First-principles data

triclinic C13H17NO2S (space group #2) | r2SCAN+rVV10 | m*_DOS (electrons): 9.6 m_e | Nc at 300 K: 7.5e+20 per cm³ | splitting between the lowest and second-lowest conduction bands: 0.05 eV | hole mass: 22 m_e | density of states effective mass of holes: 14 m_e | effective valence band density of states (300 K): 1.3e+21 per cm³